When intermetallic ZrCoBi [F-43m, #216] is calculated with PBEsol (remark: without LO-TO splitting), the top zone-centre optical mode is 223 cm⁻¹.

We ran LDA on the vanadium hydride VH2 [Fm-3m, #225] (at the lattice parameters of NbH2) and found that its computed band-gap energy is 0.00 eV.